{"compound": "FeCo2Al8", "space_group": "No. 71", "method": "r²SCAN + SOC", "μ_orb of Fe (spins ∥ b) [μ_B]": 0.023, "m_L(Fe) with the spin axis along [1 0 −0.47] [μ_B]": 0.029}
{"compound": "2H-WSe2", "method": "HSE06 + SOC", "ratio of electrical conductivity to relaxation time at 600 K without doping [×10¹⁸ per Ω m s]": 1.3e-05}
{"compound": "HfSnSi2O7", "space_group": "No. 5", "system": "Nb substitutional on Hf (NbHf)", "method": "r²SCAN with HSE06 band edges", "(+1/0) charge transition level below the CBM [eV]": 1.90, "(0/-1) charge transition level below the CBM [eV]": 1.21}
{"compound": "BiAuO3", "space_group": "Pbcm", "method": "r2SCAN", "EFG V_zz (Au) [×10²¹ V/m²]": 19.6, "(V_xx − V_yy)/V_zz at the Au site": 0.16}